hexagonal O13 Sr5 V3 (P6$_3$/m, no. 176) by HSE => calculated minimum direct band gap 3.49 eV, calculated E$_g$^SOC 3.48 eV
trigonal As6 Bi1 K3 Se12(10-12) surface (P-3, no. 147) by r²SCAN => surface energy 0.2 J/m2